According to ωB97M-V//ωB97X-D3(BJ), the gas-phase dissociation Ti(SiMe3)(OMe)3 → Ti(SiMe3)(OMe)2 + OCH3 (remark: not checked against measurements) has a bond cleavage energy at 0 K of 4.33 eV.
At the r2SCAN-D4//ωB97X-D3(BJ) level, the gas-phase dissociation CoCp(py) → Co(py) + Cp (py: pyridine) (remark: not checked against measurements) shows a bond cleavage energy at 0 K of 3.79 eV.
At the CCSD(T)//ωB97X-D3(BJ) level, the gas-phase dissociation InCl(OtBu) → InCl + OtBu (remark: not checked against measurements) shows a bond cleavage energy at 0 K of 1.21 eV.
At the PBE0-D3(BJ)//ωB97X-D3(BJ) level, the gas-phase dissociation Ti(MeCp)H3 → TiH3 + MeCp (remark: not checked against measurements) shows a bond cleavage energy at 0 K of 3.86 eV.
At the ωB97M-V//ωB97X-D3(BJ) level, the gas-phase dissociation Hf(OMe)4(NMe3) → Hf(OMe)3(NMe3) + OCH3 (remark: not checked against measurements) shows a bond cleavage energy at 0 K of 5.19 eV.
According to CCSD(T)//ωB97X-D3(BJ), the gas-phase dissociation MoCpMe(CO) → MoCp(CO) + CH3 (remark: not checked against measurements; some of this molecule's thresholds have a large triples correction; a ground state's spin is unsure) has a bond cleavage energy at 0 K of 2.40 eV.
At the r2SCAN-D4//ωB97X-D3(BJ) level, the gas-phase dissociation Ti(CH2Ph)Cl3 → Ti(CH2Ph)Cl2 + Cl (remark: not checked against measurements) shows a bond cleavage energy at 0 K of 4.12 eV.
At the CCSD(T)//ωB97X-D3(BJ) level, the reaction FeH(CO)$_3$(g) → Fe(CO)$_3$(g) + H(g) (remark: not checked against measurements; some of this molecule's thresholds have a large triples correction; spin-contaminated) shows a bond cleavage energy at 0 K of 2.71 eV.
According to B2GP-PLYP-D3(BJ)//ωB97X-D3(BJ), the gas-phase dissociation SbCl$_3$(py) → SbCl$_3$ + pyridine (py: pyridine) (remark: not checked against measurements) has a bond cleavage energy at 0 K of 0.57 eV.
According to B2GP-PLYP-D3(BJ)//ωB97X-D3(BJ), the gas-phase dissociation Hf(NMe2)3(SMe) → Hf(NMe2)2(SMe) + NMe2 (remark: not checked against measurements) has a bond cleavage energy at 0 K of 4.30 eV.
According to CCSD(T)//ωB97X-D3(BJ), the gas-phase dissociation PdCp(OH) → Pd(OH) + Cp (remark: not checked against measurements; a ground state's spin is unsure) has a bond cleavage energy at 0 K of 2.43 eV.
At the CCSD(T)//ωB97X-D3(BJ) level, the gas-phase dissociation ZrF4(NCMe) → ZrF3(NCMe) + F (NCMe: acetonitrile) (remark: not checked against measurements) shows a bond cleavage energy at 0 K of 6.47 eV.
According to PBE0-D3(BJ)//ωB97X-D3(BJ), the gas-phase dissociation ScCp2(SiH3) → ScCp(SiH3) + Cp (remark: not checked against measurements) has a bond cleavage energy at 0 K of 4.38 eV.
At the ωB97M-V//ωB97X-D3(BJ) level, the gas-phase dissociation SbMe2(NHtBu) → SbMe2 + NHtBu (remark: not checked against measurements) shows a bond cleavage energy at 0 K of 2.54 eV.
According to CCSD(T)//ωB97X-D3(BJ), the gas-phase dissociation GeMe2(CF3) → GeMe2 + CF3 (remark: not checked against measurements; a structure keeps a stray imaginary mode) has a bond cleavage energy at 0 K of 2.15 eV.
According to CCSD(T)//ωB97X-D3(BJ), the gas-phase dissociation ZnCl(OAc) → Zn(OAc) + Cl (remark: not checked against measurements) has a bond cleavage energy at 0 K of 4.51 eV.
According to PBE0-D3(BJ)//ωB97X-D3(BJ), the gas-phase dissociation LaCl2(NEt2) → LaCl(NEt2) + Cl (remark: not checked against measurements) has a bond cleavage energy at 0 K of 5.28 eV.
At the B2GP-PLYP-D3(BJ)//ωB97X-D3(BJ) level, the gas-phase dissociation GaMe2(iPr-amd) → GaMe(iPr-amd) + CH3 (iPr-amd: N,N'-diisopropylacetamidinato) (remark: not checked against measurements) shows a bond cleavage energy at 0 K of 3.31 eV.
According to B2GP-PLYP-D3(BJ)//ωB97X-D3(BJ), the gas-phase dissociation MgCp(SiH3) → MgCp + SiH3 (remark: not checked against measurements) has a bond cleavage energy at 0 K of 2.58 eV.